First-principles data

amorphous In-Ga-Zn oxide (In:Ga:Zn = 2:1:2), H atom (of a hydroxyl; nearest O at 0.971 and 2.26 Å; its O has Ga at 2.10 Å (which has 5 O), Zn at 2.14 Å (5 O), In at 2.19 Å (6 O)) at interstitial H (charge -1; as a hydroxyl; nearest metals Ga at 2.3 Å, Ga at 2.5 Å, Ga at 2.6 Å, Zn at 2.6 Å and In at 2.6 Å)
functional: LAK on r2SCAN geometries
remark: such values missed their lab check, which had only other elements; a learned potential made the glass; metals trap two of the electrons, and in HSE06 such forms are almost never as stable as charge +1; includes a lasting rearrangement of the glass
²H NMR quadrupolar coupling parameter C_Q: 0.276 MHz
asymmetry parameter η of the electric field gradient tensor: 0.03

ordered Hf0.5Zr0.5O2 (Pc), F_O-C_O associate, polar orthorhombic phase, Hf and Zr in alternate (001) planes, charge 0, spin 1/2, on the O site with 1 Hf and 2 Zr at a mean 2.11 Å and the O site with 2 Hf and 2 Zr at a mean 2.19 Å, about C1 symmetry, nucleus: O with 2 Hf at 2.07 to 2.12 Å and 1 Zr at 2.14 Å, 4.3 Å from the atom with the most spin
functional: hybrid DFT (HSE06)
remark: this charge is never the stable one
p-orbital spin population in the atom's PAW sphere: 0.015 electrons

gaseous Ir(Me-amd)(C2H4)2, name: (N,N'-dimethylacetamidinato)bis(ethylene)iridium
functional: binary-encounter-Bethe (BEB) theory on G0W0 levels//ωB97X-D3(BJ)
remark: not checked against measurements
total electron ionization cross section at 8 eV: 0.395 Å²
total electron ionization cross section at 10 eV: 2.03 Å²
total electron ionization cross section at 12 eV: 4.22 Å²
total electron ionization cross section at 15 eV: 8.38 Å²
total electron ionization cross section at 20 eV: 16.3 Å²
total electron ionization cross section at 30 eV: 27.3 Å²

hexagonal niobium mononitride (P-6m2), Hf solute, rich limits set by the pure elements or spontaneous vacancies, ignoring other compounds
functional: DFT (r2SCAN)
remark: this method missed its lab check
Q (V_Nb mechanism, equilibrium, Nb-rich, from the most stable site): 6.43 eV
equilibrium E_a for Nb-vacancy-assisted diffusion from the ground-state site, N-rich: 3.78 eV

germanium, S_Ge-C_Ge associate, at the measured lattice, charge 0, atom: C with 3 Ge at 1.94 Å, part of the defect
functional: r2SCAN ΔSCF
remark: such values missed their lab check; one k-point can split like atoms by about 0.3 eV
C 1s core-level binding energy shift relative to substitutional C on the Ge site in charge state 0: -1.68 eV
initial-state contribution to the C 1s core-level shift relative to substitutional C on the Ge site in charge state 0: -1.58 eV
core-hole screening contribution to the C 1s binding-energy shift with respect to substitutional C_Ge with charge 0: -0.10 eV

[Ca(H2SiO4)(H2O)6] species in an aqueous medium, capped octahedral, singlet, ligand bound by 1 O, protonated at O ×2; ligand, in any protonation state: silicate
functional: ωB97M-V/SMD//B3LYP-D4 with no outer waters
E_HOMO: -9.524 eV
energy of the lowest unoccupied molecular orbital (which may be diffuse): 0.436 eV
solvation free energy (continuum model): -303.8 kJ mol⁻¹
μ: 25.19 D

ferroelectric orthorhombic hafnium dioxide, Vac_O-Al_Hf associate, charge 0, spin 1/2, on the O site with 4 Hf at a mean 2.18 Å, about C1 symmetry, nucleus: Hf with 6 O at 2.03 to 2.21 Å, with the most spin
functional: r2SCAN on HSE06 geometries
remark: hardly checked against measurements for such a metal; the electron may be partly the host's own; the orbital term is left out, and may be large; the isotropic part lacks core polarization
¹⁷⁷Hf Fermi contact hyperfine interaction: 147 MHz
dipolar ¹⁷⁷Hf hyperfine coupling constant T (A∥ = a_iso + 2T): 10.4 MHz

Ag(100) surface carrying 6.0 adsorbed oxygen atoms per nm², with no termination before adsorption, 1.33 nm² cell
functional: r2SCAN+rVV10
pre-modification mean Bader charge of surface Ag that becomes bonded to 2 added O: -0.02 e
mean net atomic charge (Bader) after modification, surface Ag with 2 added O neighbors: 0.41 e
mean Ag–Ag back-bond length before modification, for back bonds that stay intact, surface Ag bonded to 2 of the added O: 2.870 Å
avg. Ag-Ag back bond length, modified surface, intact bonds, surface Ag with 2 added O: 2.958 Å

zircon-type hafnium orthosilicate, vanadium incorporated on the Hf sublattice, charge +1
functional: DFT (r2SCAN)
mean QTAIM charge q(O) of 4 atoms 2.0 Å from the centre of the defect: -1.35 e
mean QTAIM charge q(O) of 4 atoms 2.2 Å from the centre of the defect: -1.38 e
mean QTAIM charge q(Si) of 2 atoms 3.0 Å from the centre of the defect: 3.18 e
mean QTAIM charge q(Si) of 4 atoms 3.5 Å from the centre of the defect: 3.18 e
mean QTAIM charge q(Hf) of 2 atoms 3.6 Å from the centre of the defect: 2.74 e

clean titanium (0001) surface, ordered monolayer of the carboxylic acid C13H26O2 (R-COOH → RCOO* + ½ H2, R = dodecyl), 4.49 molecules per nm², 1 per cell
functional: rev-vdW-DF2
remark: not checked against measurements; r2SCAN+rVV10's magnetism here may be an artefact
bare-surface work function Φ_0: 4.58 eV

C_O with added F near the a-Al2O3/a-InGaZnO4 interface, 1.2 Å into the amorphous InGaZnO4 from interface 1
functional: hybrid DFT (HSE06)
remark: one site in one model; includes a wider rearrangement of the stack; an unsure charge correction; its depth differs with its charge; not checked against measurements
ΔE_pass relative to F2 molecules, E_F at mid-gap of a-InGaZnO4 (negative = exothermic): -2.54 eV
defect passivation energy using HF precursor, 1/2 H2 released, mid-gap Fermi level of amorphous InGaZnO4 (negative = energy released): 0.36 eV

C dangling bond (backed by three Si, a C adatom over a second-layer C) with B in place of the C near the interface of SiO2 on the polar faces of 4H-SiC, 0.4 Å into the amorphous SiO2 from interface 1, the Si face, (0001), of 4H-SiC against SiO2
functional: hybrid DFT (HSE06)
remark: one site in one model
net spin moment, q = +1: 1 μB
length of the shortest bond formed by the B atom, with C, charge state +1: 1.669 Å
IAO charge of the B atom, charge state +1: -0.47 e
Hirshfeld spin on the main spin-bearing atom, Si, q = +1: 0.26 μB